DFT results

OH-terminated α-cristobalite SiO2(101) with 4.9 single Si-OH groups per nm², band of the O-H stretch of hydrogen-bonded OH bonded to Si (the lower in wavenumber of 2 such; one mode per cell) at the reacting site after the step O-MoCl4* + H2O → O-MoCl3(OH)* + HCl (earlier: MoCl5 binds at O-H and loses Cl as HCl), simulation cell of 1.6 nm² by r²SCAN+rVV10 (remark: the product may have lower forms) -> mean bond length ⟨r⟩ of the stretching bonds 0.973 Å, interatomic force constant along the bond axis, from the Cartesian Hessian 43.5 eV/Å², d_HB(H···Cl) 2.23 Å